DFT results

crystal, symmetry, functional, E_g^dir − E_g (DD-r2SCANH) [eV]
GaTiTaO6, Pna21, DD-r2SCANH with spin-orbit coupling, 0.05